First-principles data

Q: What does LDA give for tin zinc oxide (Sn3ZnO4) in Fmm2, no. 42?
A: The volume is 16.4 Å³ per atom.